Calculated properties

## HfZr2N3 [P21/m, no. 11]
PBE results
minimum first-shell distance around Zr: 2.289 angstrom
distance from zirconium to the furthest atom in its first coordination sphere: 2.321 angstrom